compound & space group & theory & net magnetization [Bohr magnetons per atom] \\
\hline
Cl$_{6}$CsSb & No. 15 & r2SCAN+rVV10 & 0.00 \\